First-principles data

compound & space group & system & method & remark & result \\
\hline
molybdenum carbide Mo$_{2}$C & Pbcn & substitutional Ru on the Mo site (Ru$_\text{Mo}$), element-rich limits at μ$_{i}$ = μ$_{i}$(pure element) or where a vacancy formation energy reaches zero, other compounds neglected & RPBE on r2SCAN geometries & not checked against measurements & solution energy (Mo-rich, Ru from bulk Ru) 0.82 eV; solution energy (C-rich, Ru from bulk Ru) 0.54 eV \\
an extra In atom in amorphous InGaZnO4 & - & charge +3, Fermi level at mid-gap, mean over cells' lowest sites & r2SCAN+rVV10 on r2SCAN geometries & not checked against measurements; a learned potential made the glass & solution energy (against bulk In) -2.96 eV; solution energy (against a free In atom) -5.61 eV \\
amorphous SiO$_{2}$ with one OH group per six Si atoms (Si$_{36}$O$_{75}$H$_{6}$ model) & - & one Ar atom, at the minimum-energy site of one simulation cell, centre 3.01 Å from the closest atom of the guest-free glass, closest contact Ar···O = 3.11 Å & rev-vdW-DF2 on r2SCAN+rVV10 geometries & not checked against measurements; the glass is a bond-switching model & solution energy (from the free gas, negative if bound) -0.19 eV \\
extra Ru atom in organosilicate glass (SiCOH) with one methyl group to each Si & - & charge 0 e, most stable site in each amorphous cell, cell-averaged & DD-PBE0 on r2SCAN geometries & not checked against measurements; the glass is a bond-switching model & solution energy (against a free Ru atom) -0.47 eV \\